hafnium diantimonide (space group C2/m, #12) by r2SCAN+rVV10 → formation enthalpy -0.4 eV/atom